Formula & Space group & System & Theory & Formation energy E$_f$ [eV] \\
\hline
Hf4In2CN & P-3m1 & neutral N vacancy, N-rich & DFT (r2SCAN) & 4.31 \\
Zn2Sn2BiP3 & C2 & neutral Zn vacancy, Zn-rich & r2SCAN+rVV10 & 1.52 \\